DFT results

oxygen vacancy (V_O) close to the interface between amorphous HfO2 and amorphous Al2O3, z = 5.5 Å into amorphous HfO2, with z = 0 at interface 1 / HISS (remark: one site in one model; a metastable level in HSE06; the same calculation in HSE06 missed its lab check) / ε(+1/0) − E_VBM, a-HfO2: 4.82 eV
bare monoclinic-phase ZrO2 (-111) substrate, S atom (in CH3S; bonded to C, and to 2 Zr of the surface; accepting an H bond from O) of reacted MeSH (split into CH3S (on Zr) and H (on O)), surface coverage 0.75 nm⁻² / PBEsol ΔSCF on r²SCAN+rVV10 geometries (remark: its lab check passed, but had no case like this; other products may be lower) / BE(S 2p3/2) relative to E_vac of the surface prior to adsorption (single-line experimental calibration): 166.81 eV
non-crystalline In–Ga–Zn oxide with [In]:[Ga]:[Zn] = 1:4:1, O atom (neighbours Ga at 1.81 Å (which has 4 O), Zn at 1.93 Å (4 O), Ga at 2.02 Å (4 O); 2.62 Å from the defect) at interstitial H (charge -1; as H on metal; nearest metals Ga at 1.6 Å, Zn at 2.7 Å, Ga at 3.1 Å, Ga at 3.2 Å and Zn at 3.3 Å) / r2SCAN (remark: not checked against measurements; a learned potential made the glass; usually not the lowest form at this charge; without the cell's charged background, about 0.2 eV higher per unit of positive charge; with the core hole its sign may differ) / initial-state O 1s core-level binding energy shift relative to the O average in the defect-free film: -0.47 eV / defect-induced initial-state shift in the O 1s binding energy of the same atom: -0.85 eV
C at the coincidence interface of Ir(111) with N-terminated WC-type TaN(0001), most stable site, one solute atom per 1.02 nm², matched at 16:13 surface cells, rotated by 13.9°, TaN strained by 2.7% and 2.7% / r2SCAN (remark: an idealized interface, with no sites tried inside the TaN) / nearest N neighbor distance of the C solute: 1.26 Å / Q_Bader(C solute): 0.64 e / Voronoi volume VV of solute C: 15.5 Å3
P vacancy near the interface of coherently strained In0.5Ga0.5P on GaAs(001), 0.7 Å into the In0.5Ga0.5P from interface 1, at a site bonded to 3 Ga + 1 In, Fermi level at the VBM of GaAs, against black P / r2SCAN (remark: one site in one model; not checked against measurements) / E_f (q = +3): 3.76 eV / E_f (q = +2): 3.39 eV / E_f (q = +1): 2.72 eV / E_f (q = 0): 3.08 eV
SiO2(101) (α-cristobalite, single SiOH: 4.9 nm⁻²), surface O atom (bonded to H and Si, and to In of the adsorbate; 0.1 Å above the adsorbate-free surface's top heavy atom) beside intact adsorbed InMe2(OiPr), surface coverage 0.61 nm⁻² / r²SCAN on r²SCAN+rVV10 geometries (remark: at best metastable, as a reacted form is lower) / O Bader charge (ground state): -1.47 e / Bader charge of O with the core hole (hole charge included): -0.93 e
α-aluminum oxide, Cl_O-F_O pair, spin-1/2 center with charge -1 and roughly C1 symmetry / HSE06 (remark: this charge is never the stable one) / summed spin population Σρ(Al): 0.69 electrons / summed spin population Σρ(Cl): 0.02 electrons / summed spin population Σρ(F): 0.05 electrons / summed spin population Σρ(O): 0.24 electrons
monoclinic hafnia in P2_1/c, Lu_Hf-Lu_Hf pair, spin magnetic moments of 1 and 0 μB in charge states -1 and -2, respectively, metastable in charge state -2 / r2SCAN (remark: one charge is never the lowest (negative U); the pair isn't bound at some charges; such energies were too low in their lab check) / photon energy of vertical emission on electron capture at charge -1, if radiative: 3.64 eV
interstitial Rh in amorphous GeS2, defect charge -1, energetically preferred site of each cell, arithmetic mean over cells / r2SCAN (remark: a learned potential made the glass; the guest binds to a flaw of the glass in some cells) / Rh Bader charge: 0.09 e / net magnetic moment (spin): 0.0 μ_B
[Rh(C6H5N3)(OH)(H2O)4]2+ in water, octahedral, singlet, ligand bound by 1 ring N, protonated at ring N; ligand, in any protonation state: benzotriazole / ωB97M-V/SMD//B3LYP-D4 with no outer waters / Wiberg bond index (WBI) for Rh–N(ligand ring): 0.48 / Wiberg bond index (WBI) between Rh and the hydroxo ligand: 0.61 / WBI_min(Rh–OH2): 0.24 / maximum rhodium–water bond order (Wiberg): 0.35
β-Si3N4(0001) (NH2: 6.0 nm⁻², NH: 6.0 nm⁻²), band of the antisymmetric N-H stretch of hydrogen-bonded NH2 bonded to Si (one mode per cell) at the reacting site after the step N-H* + Ru(EtCp)(dmpd) → N-Ru(EtCp)* + Hdmpd (dmpd = 2,4-dimethylpentadienyl), simulation cell of 1.5 nm² / r²SCAN+rVV10 (remark: such values missed their lab check in r2SCAN+rVV10; the product may have lower forms) / ν̃_harm: 3561 cm^-1 / harmonic wavenumber after deuteration (H → D): 2620 cm^-1
β-Ga2O3 in C2/m, interstitial C, charge +4, no free-carrier scattering, 1e20 defects/cm³ / PBEsol (partly with r²SCAN force constants) + T-matrix and Boltzmann transport (remark: the same calculation in r2SCAN missed its lab check on dopants that give free carriers; the defect's scattering is probably a little low; the longest shear waves are probably too slow; rough, as a distortion around the defect is nearly unstable) / average phonon-defect scattering rate at 1 THz due to force-constant changes only: 450 ns⁻¹
interstitial H in amorphous In-Ta oxide (In:Ta = 5:1), mean over 3 sites with 1 In + 1 Ta around the hydroxyl's O, Fermi level at the conduction band minimum, against ½H2 / HSE06 (remark: a learned potential made the glass; not checked against measurements; single trapped electrons weren't searched, and may be lower in hybrids) / E_f (q = +1): -0.68 eV
SiH4* → SiH3* + H* on acac-precovered Ir(111) (1.9 acac/nm²), 1.61 nm² cell, acac: acetylacetonate / harmonic transition-state theory on r²SCAN+rVV10//rev-vdW-DF2 (remark: the same calculation in rev-vdW-DF2 missed its lab check on clean surfaces' barriers; a bond is so stretched that an adsorbate may be little more than its pieces; the path may rise further; only an estimate, as no saddle converged) / log10 of the reverse reaction rate per site in s⁻¹ at unit coverages and 300 °C: -11.8
a-InZnO (In:Zn = 1:1), O atom (of a hydroxyl; neighbours Zn at 2.01 Å (which has 3 O), In at 2.17 Å (5 O); H at 1.001 Å; 1.0 Å from the defect) at an O vacancy holding two H (charge +2; as one H on metal and a hydroxyl; the missing O was bonded to 3 In and 1 Zn; nearest metals Zn at 1.8 Å, In at 2.2 Å, In at 2.3 Å, In at 2.8 Å and In at 3.0 Å) / LAK ΔSCF on r²SCAN geometries (remark: a learned potential made the glass; without the cell's charged background, about 0.2 eV higher per unit of positive charge) / XPS chemical shift ΔEb of the O 1s level relative to its mean in the defect-free film: 1.55 eV
Mn_5 cluster on 1L-MoSe2, adsorbed without reacting with the surface / r²SCAN+rVV10 (remark: this method missed its lab check; rests on an intact structure that is metastable against reacting with the surface; the program warned about an electronic state; its magnetic state differs between methods) / E_upright/heaped − E_flat: -0.40 eV